At the r2SCAN+rVV10 level, the reaction Zn-O + H2 → Zn-H + H-O of one molecule with one Zn-O bond in ZnSnO3 in the amorphous state (at one 2.06 Å bond picked as typical, with the attacked Zn bonded to 5 O, and the leaving O to 2 Sn and 2 Zn at angles of 104°, 109° and 110° to the bond, with the molecule beside it, before it reacts) (remark: a learned potential made the glass) shows a distance from the attacked Zn to the leaving O of 2.06 Å, a distance from the attacked Zn to the molecule's attacking H of 2.16 Å, a distance from the molecule's attacking H to the transferred H of 0.75 Å and a distance from the leaving O to the transferred H of 2.34 Å.